DFT results

According to HSE06, ordered Rb0.5K0.5Cl (#225) has a calculated Eg of 6.18 eV.
According to HSE06, Zr3SnSTe7 (#156) (under biaxial strain of -1.2% in the (0001) plane) has a calculated Eg of 0.00 eV.
According to PBEsol0, Au4Mg2Se5S3 (#1) has an alloy formation enthalpy from the I41/a parent compounds MgAu2Se4 and MgAu2S4 of 4.545 meV per atom.
According to SevenNet-l3i5 (machine-learned potential), SnNi4SiO8 (#216) (P = 8 GPa) has a lowest Γ-point phonon frequency excluding acoustic modes (imaginary reported as negative) of 126.8 cm⁻¹.
At the PET-OMAD-S (machine-learned potential) level, Ga2SeSTe (#9) shows an E_f of -0.52 eV/atom.
According to rev-vdW-DF2, tellurobismuthite (bismuth(III) telluride) (uniaxially strained by -1.5% along [11-20]) has a lowest Γ-point phonon frequency excluding acoustic modes (imaginary reported as negative) of 40.67 cm⁻¹.
At the HSE06 level, YAlF6 (Fm-3m) (-3% biaxial strain in the (001) plane) shows a calculated Eg of 9.69 eV.
At the PBEsol level, RuAl5 (P-62m) shows an elastic stiffness coefficient c33 of 251.4 GPa, an elastic stiffness coefficient c44 of 55.44 GPa, a Drude ħω_p (rms average over x, y and z) of 4.039 eV, a free-carrier plasma energy in the ab plane of 3.980 eV, an unscreened plasma frequency along c of 4.153 eV and a mean ρ0 × λ over crystal directions of 16.78 10⁻¹⁶ Ω m².
At the MACE-MPA-0+D3(BJ) (machine-learned potential) level, trigonal selenium (#152) (uniaxially strained by +1.5% along [1-100]) shows a lowest Γ-point phonon frequency excluding acoustic modes (imaginary reported as negative) of 83.30 cm⁻¹.
According to PBEsol, copper diselenide (#58) has a λep of 0.485 and an average distance an electron travels between collisions at 300 K of 5.500 nm.
At the r2SCAN+D3(BJ) level, thallium niobate (#160) shows a mean atomic volume of 13.7 Å^3/atom.
According to MACE-MPA-0 (machine-learned potential), FePSe (#31) (remark: doubtful: it relaxed to a cell whose proportions differ from the given one's by over 8%) has a compression modulus of 112 GPa.